Calculated properties

PBEsol on r²SCAN+rVV10 geometries run on freestanding polar orthorhombic (Pmn2_1) HfO2 (101) slab with 6 cation layers, per 26 Å² surface cell, 1 O replaced with F on the negative polar face and as many F⁻ added to the positive one, axes of the 3.4 × 5.1 × 3.8 Å cell (remark: not checked against measurements; includes the effect of the field from its faces' net charge; it may have no barrier to the lower form; rough, as the bare film leaves this phase; only metastable) finished: energy change from the bare film (per pair of charges put on the faces, taking up HF and giving off H2O, negative if favorable) = -0.323 eV
r²SCAN+rVV10 run on free-standing Hf0.5Zr0.5O2 slab (parent phase: polar orthorhombic Pca21, orientation: (001), cation layers: 6), polarization along the c axis, alternating Hf/Zr layers, NH2⁻ added to the positive side and H⁺ to the negative side, 1 of each per 26 Å² surface cell (remark: not checked against measurements; rough, as the bare film leaves this phase) finished: energy change from the bare film (per pair of charges put on the faces, taking up NH3, negative if favorable) = -0.892 eV
r²SCAN on r²SCAN+rVV10 geometries run on free-standing ZrO2 slab (parent phase: polar orthorhombic Pca21, orientation: (001), cation layers: 6), polar along c, 1 O removed from each face per 27 Å² cell and 2 Cl added per O removed, polarity labels refer to the as-cut slab (remark: not checked against measurements; the film left that phase as it relaxed, and what it became depends on the search; rough, as the bare film leaves this phase) finished: energy change from the bare film (per O replaced by 2 Cl, taking up HCl and giving off H2O, negative if favorable) = -0.962 eV